GGA-PBEsol predicts that orthorhombic Ga3Y2LaIn3 (No. 38) has a density of states within about 0.4 eV of the Fermi level of 0.572 states/eV per atom and an energy of mixing from InYGa and InLaGa in the P-62m structure of 4.429 meV/atom.
BLYP gives orthorhombic ZnAgCuBr4 (No. 16) a hole mass (harmonic mean over directions) of 1.695 m_e, a shear modulus (Hill average) of 6.08 GPa, a Young's modulus (Hill average) of 16.71 GPa, a highest zone-centre vibration of the computed cell of 190.5 cm⁻¹, an energy of mixing from Cu2ZnBr4 and Ag2ZnBr4 in the P-42m structure of 2.907 meV/atom and a Poisson's ratio (Hill average) of 0.375.
r²SCAN gives neutral V_Cs in tetragonal Cu4CsSe3 (No. 123) (calculated in a cell of 32 atoms) a mean outward shift of the defect site's first shell of neighbours of 0.010 Å and a largest shift of a host atom of 0.029 Å.
N12 gives Bi_Se in tetragonal Zn2HgMgSe4 (No. 121) (1/16 substitution) (remark: doubtful: it includes the strain energy of another functional's geometry) a substitution energy of 2.56 eV.
HSEsol predicts that a sheet of Sn2PtSe6 (P-31m) (1 layer) has a calculated smallest direct gap of 2.196 eV.
r2SCAN+rVV10 gives Au_Co (site 5 of 5) in tetragonal NiCo14Ir (No. 123) (1/28 substitution) (remark: doubtful: it includes the strain energy of another functional's geometry) a substitution energy of 1.00 eV.
LDA predicts that monoclinic ScSbSe2S (No. 6) (remark: doubtful: it includes the strain energy of another functional's geometry) has an energy of formation of -1.03 eV/atom.
HISS predicts that the (100) surface of Cu2O (P43212) (3.7 Å film) (remark: doubtful: a label or description may not fit the structure that was computed) has a calculated smallest direct gap of 1.950 eV. As measured, bulk Cu2O (Pn-3m) has a band gap of 2.17 eV.
GGA-PBEsol predicts that orthorhombic Sc3P (No. 62) has a calculated band gap of 0.00 eV.
LDA gives neutral Li_i in tetragonal Bi2CdMgLi2 (No. 115) (vs. pure elements, 24 atoms/cell) (remark: doubtful: it includes the strain energy of another functional's geometry) a defect formation energy of -0.27 eV.
N12 gives Cd_Ga (next to 1 Ga and 3 S) in rhombohedral Ga3InSe3S (No. 160) (1/12 substitution) (remark: doubtful: it includes the strain energy of another functional's geometry) a substitution energy of 0.96 eV.
optB88-vdW predicts that Pb_In in cubic InLa7 (No. 225) (1/4 substitution) has a density of states within about 0.4 eV of the Fermi level of 1.533 states/eV per atom.
GGA-PBEsol gives Lu_Ba in triclinic RuLaBa2O6 (No. 2) (12.5% Lu doping) (remark: not the ground state; doubtful: differences from other cells or methods may come from unequal k-meshes, smearings or other settings) a largest spin moment on one atom of 1.594 μB.
r²SCAN gives a (11-20) film of Ca2LaAg2Ge2 (about 11 Å thick (on the ordered crystal's own axes), with Au for the outermost Ag) a density of states within about 0.2 eV of the Fermi level of 0.467 states/eV per atom.
GGA-PBEsol gives the rhombohedral InZn2Ba4(10-11) surface (No. 166) (9.8 Å thick film) a density of states within about 0.2 eV of the Fermi level of 0.910 states/eV per atom.
GGA-PBEsol gives neutral Al_Na in tetragonal AlNaSe2 (No. 122) (calculated in a cell of 32 atoms) a calculated widest gap near the Fermi level of 0.962 eV and a calculated gap between filled and empty levels of 0.962 eV.